| Formula | Space group | Case | Functional | Remark | Result |
|---|---|---|---|---|---|
| α-Al2O3 | - | vacancy on the O sublattice paired with Ga substituting for Al, in its lowest form at each charge | DD-r2SCAN | the supercell may bias an open shell's anisotropy; not checked against measurements | slope of the formation energy with tensile biaxial strain in the (001) plane (charge -1, Fermi level at the valence band top) -168 meV/%; slope of the formation energy with tensile strain under uniaxial stress along [100] (charge -1, Fermi level at the valence band top, minimum over orientations) -111 meV/%; slope of the formation energy with tensile strain under uniaxial stress along [100] (charge -1, Fermi level at the valence band top, maximum over orientations) 27 meV/% |
| monoclinic ZrO2 | P21/c | Al on Zr's site next to Cl on O's site, in its lowest form at each charge | DD-r2SCAN | the supercell may bias an open shell's anisotropy; unreliable, as a carrier is only weakly bound; not checked against measurements | slope of the formation energy with tensile biaxial strain in the (001) plane (charge -1, Fermi level at the valence band top) -5 meV/%; slope of the formation energy with tensile strain under uniaxial stress along [100] (charge -1, Fermi level at the valence band top) -81 meV/% |
| monoclinic HfO2 | - | Ta substituting for Hf paired with S substituting for O, in its lowest form at each charge | DFT-r2SCAN | the supercell may bias an open shell's anisotropy; not checked against measurements | slope of the formation energy with tensile biaxial strain in the (001) plane (charge -1, Fermi level at the valence band top) -284 meV/%; slope of the formation energy with tensile strain under uniaxial stress along [100] (charge -1, Fermi level at the valence band top) -73 meV/% |